DFT results

Task: estimate the HISS result for a N interstitial in bixbyite In2O3 (total magnetization (μB): 1 for q = +4, 0 for q = +3, metastable minimum for q = +3) (remark: the same atoms are lower as another defect; the host also self-traps holes; such values missed their lab check).
Answer: Franck-Condon photoionization energy for hole release from charge +4 2.93 eV

Task: estimate the DD-r²SCAN result for the complex formed by a H interstitial and a B atom occupying an Al lattice site in AlN (total magnetization (μB): 1 for q = 0, 0 for q = -1, metastable minimum for q = -1) (remark: one charge is never the lowest (negative U); such values missed their lab check).
Answer: vertical absorption energy for exciting an electron from the defect at charge -1 to the conduction band 2.57 eV and classical (Franck-Condon) emission energy for radiative hole capture at charge -1 4.08 eV

Q: What does r2SCAN give for Pb on Ga's site in beta-Ga2O3 (C2/m) (on the Ga site with 6 O neighbours at a mean 2.00 Å, net spin 1 μB at charge 0 and 0 μB at charge -1) (remark: one charge is never the lowest (negative U); such energies were too low in their lab check)?
A: The vertical absorption energy for exciting an electron from the defect at charge -1 to the conduction band is 1.47 eV.

Q: What does DD-r²SCAN give for the complex formed by an O-site vacancy and a S atom occupying an O lattice site in monoclinic HfO2 (first O site 3-coordinate by Hf, mean 2.08 Å, second O site 3-coordinate by Hf, mean 2.08 Å, spin-only moments 0 μB (charge 0) and 1 μB (charge -1), charge 0 in a higher-lying local minimum) (remark: one charge is never the lowest (negative U); such values missed their lab check)?
A: The vertical absorption energy for exciting an electron from the defect at charge -1 to the conduction band is 1.69 eV.